{"compound": "Na₂Hf₃O₆(O₂)", "space_group": "P2₁/m", "system": "(100)-oriented surface", "method": "r2SCAN meta-GGA", "ionization potential (IP) [eV]": 4.97}